First-principles data

## thermal ALD growth of Mo on the Mo(321) surface by alternating pulses of (η5-C5H5)Mo(CO)2(NO) and O3, doses: 10 Pa for 2 s then 100 Pa for 10 s, with 5 s purges
a mean-field microkinetic model on rev-vdW-DF2 (worse than guessing on published processes) results
remark: this model missed its lab check; every site acts as a step edge in the model; the model has no sink for the precursor's carbon, so any that stays limits growth; saturation is unsure, as dense layers rebuild the surface; by-products leave only because the model's crowding weakens their binding; self-limited growth
net number of Mo atoms deposited per unit area per cycle at 300 °C: 4.7 atoms/nm²
net number of Mo atoms deposited per unit area per cycle at 400 °C: 4.7 atoms/nm²